DFT results

With DFT (r2SCAN), we obtain for Hf2Ta2Cu2Ge2Si4SeS (space group P4/nmm) a calculated density of 9.11 g/cm^3, an E_compound − E_competing phases of 47 meV/atom, an atomisation energy per atom of 5.53 eV per atom and a total density of states (TDOS) at E_F of 0.16 per eV per atom. With DFT (r2SCAN), we obtain for Mg4FeRh6P6 (space group Im-3m) a calculated density of 6.73 g/cm^3, an E_compound − E_competing phases of 38 meV/atom, an atomisation energy per atom of 4.55 eV per atom and a total density of states (TDOS) at E_F of 0.24 per eV per atom.